Computed values

Crystal & Symmetry & Theory & Result \\
\hline
Fe$_{2}$Au$_{4}$Pd$_{3}$ & C2/m, no. 12 & r2SCAN+rVV10 & average DOS within approximately ±0.4 eV of the Fermi level 0.582 states/eV per atom; spin polarization around the Fermi energy -51.44 %; largest on-site spin moment 3.490 μB \\
CaNb$_{6}$Sn$_{6}$ & P6/mmm, no. 191 & rVV10 & average DOS within approximately ±0.4 eV of the Fermi level 0.529 states/eV per atom \\